With BLYP, we obtain for Cu2CdGeSeS3 (Cm) (Cm order with 50% unlike pairs) (remark: doubtful: it includes the strain energy of another functional's geometry) an energy of formation of -0.41 eV per atom.
Calculations on Pt2In (P63/mmc) (at 15 GPa) with sX-LDA yield a density of states within about 0.2 eV of the Fermi level of 0.232 states/eV per atom.
With HISS, we obtain for tetragonal ZnZrMg (P4/nmm, tetragonal) (in the MgZrAg lattice) a calculated band gap of 0.00 eV.
Calculations on cubic RhMnHfGe (F-43m, cubic) with LDA yield a bulk modulus of 225 GPa.
With r²SCAN, we obtain for PtCoNiSi6 (Imm2) a density of 6.477 g/cm³, a mean distance to the nearest neighbour of 2.325 Å, a lattice constant a of 3.844 Å, a lattice constant b of 5.566 Å, a lattice constant c of 11.53 Å and a mean distance from the Pt site to its 8 nearest neighbours of 2.471 Å.
Calculations on tetragonal Sn₂Nb₅V (P-4m2, tetragonal) with GGA-PBEsol yield a volume of 17.6 Å³ per atom.
With HSE, we obtain for CaPdPO6 (P312) (remark: without LO-TO splitting) a top optical phonon of 773 cm⁻¹.
Calculations on Ti4NiAg (P4/mmm) with EAM (force field) yield a lowest optical phonon at the zone centre (negative if imaginary) of 78.78 cm⁻¹.
Calculations on orthorhombic TaZr₂Ge₆ (C222, orthorhombic) with MS0 (remark: doubtful: it includes the strain energy of another functional's geometry) yield an energy of formation of -0.50 eV per atom.
With PET-MAD-S 1.6 (machine-learned potential), we obtain for hexagonal dihafnium sulfide (P6₃/mmc, hexagonal) a volume of 19.4 Å³ per atom.
Calculations on IrPd2 (I4/mmm) with PBEsol+SOC yield a density of states within about 0.2 eV of the Fermi level of 1.696 states/eV per atom and a mean Fermi velocity of 2.824 10⁵ m/s.
Calculations on tetragonal Ga₂Co₄FeMn (P4/mmm, tetragonal) with MACE-MPA-0 (machine-learned potential) yield an elastic constant C44 of 147.7 GPa, a Poisson's ratio (Hill average) of 0.293, a longitudinal speed of sound in a polycrystal of 6.077 km/s, a transverse speed of sound in a polycrystal of 3.285 km/s and an elastic Debye temperature of 479.1 K.